Simulation summary

crystal, space group, case, functional, result
monoclinic Au3In3S3Se2Te, "Cm, No. 8", -, r2SCAN, maximum phonon frequency at Γ (simulation cell) 233.1 cm-1; Poisson's ratio (Hill) 0.390; longitudinal sound velocity vl (polycrystalline) 2.698 km s⁻¹; polycrystalline shear wave velocity 1.145 km s⁻¹; Debye temperature derived from elastic moduli 126.8 K
tetragonal Ge2N4Zr, "I-42d, No. 122", -, PBEsol, maximum phonon frequency at Γ (simulation cell) 791.4 cm-1; hole conductivity effective mass (directional harmonic mean) 0.766 m₀
orthorhombic Ge7Si, "Amm2, No. 38", -, PET-MAD-S 1.6 (machine-learned potential), maximum phonon frequency at Γ (simulation cell) 390.0 cm-1; mixing energy relative to Si and Ge in the I4/mmm structure 3.495 meV atom⁻¹
cubic BaHfNbO6Pb, "F-43m, No. 216", -, MACE-MPA-0 (machine-learned potential), maximum phonon frequency at Γ (simulation cell) 665.2 cm-1
orthorhombic AcI2O4Sr2Y, "Amm2, No. 38", -, MACE-MPA-0+D3(BJ) (machine-learned potential), maximum phonon frequency at Γ (simulation cell) 594.3 cm-1
monoclinic CdHg2MgS3Se, "Pm, No. 6", -, PBEsol, maximum phonon frequency at Γ (simulation cell) 327.8 cm-1; CdHg3S3Se–CdMg3S3Se mixing energy (Amm2 endmembers as reference) 7.673 meV atom⁻¹
Rb3TaSe3Te, Cmc21, -, PET-OMAD-S+D3(BJ) (machine-learned potential), maximum phonon frequency at Γ (simulation cell) 288.9 cm-1
monoclinic CoPtSi4TiW, "Cm, No. 8", -, PET-OMat-S (machine-learned potential), maximum phonon frequency at Γ (simulation cell) 425.8 cm-1
F4O4UW, -, sheet, SevenNet-0 (machine-learned potential), maximum phonon frequency at Γ (simulation cell) 1029 cm-1
As2SO, P-1, -, HSE06+D3(BJ), maximum phonon frequency at Γ (simulation cell) 663.7 cm-1
Li3As, Immm, -, PBEsol, maximum phonon frequency at Γ (simulation cell) 467.2 cm-1
Ag3Hg2In3Te4Se4, P2, -, PET-MAD-S 1.6 (machine-learned potential), maximum phonon frequency at Γ (simulation cell) 195.5 cm-1; Ag3Hg2In3Te8–Ag3Hg2In3Se8 mixing energy (P-4 endmembers as reference) 9.386 meV atom⁻¹
monoclinic Ba3O16Pb5Si4, "Pm, No. 6", -, MACE-MPA-0 (machine-learned potential), maximum phonon frequency at Γ (simulation cell) 871.0 cm-1
orthorhombic AsSb7, "Fmm2, No. 42", -, rev-vdW-DF2, maximum phonon frequency at Γ (simulation cell) 173.9 cm-1
CsTaAsPO8, Cm, -, PBEsol, maximum phonon frequency at Γ (simulation cell) 1203 cm-1
tetragonal Cl4CrCs2I2In, "I4/mmm, No. 139", -, MACE-MPA-0 (machine-learned potential), maximum phonon frequency at Γ (simulation cell) 260.4 cm-1